hexagonal Co$_{2}$AgAu (P$\bar{6}$m2), +2.25% uniaxial strain along [1-100], other dimensions held / r²SCAN / magnetic moment per atom 0.95 μB per atom
triclinic Sr$_{2}$MnS$_{3}$O$_{9}$ (P$\bar{1}$) / PBE+U / magnetic moment per atom 0.33 μB per atom
tetragonal Mn$_{2}$ReCSn (P4/mmm), +1% biaxial strain in the (001) plane, other dimensions held / GGA-PBEsol / magnetic moment per atom 0.54 μB per atom
tetragonal Fe$_{2}$Co$_{3}$Ag$_{3}$ (P4mm), on the lattice of Fe2Co3Cu3 / GGA-PBEsol / magnetic moment per atom 1.17 μB per atom
trigonal V$_{2}$SSe$_{3}$ (P3m1) / vdW-DF-C09 / magnetic moment per atom 0.25 μB per atom
tetragonal Pb$_{2}$TiNbO$_{6}$ (P4/mmm) / vdW-DF-C09 / magnetic moment per atom 0.00 μB per atom
tetragonal Mg$_{2}$CuZnO$_{4}$ (P4/mmm), on the lattice of Mg2CdZnO4 / LDA / magnetic moment per atom 0.00 μB per atom
monoclinic CoBi$_{2}$VO$_{6}$ (C2/c) / r²SCAN / magnetic moment per atom 0.40 μB per atom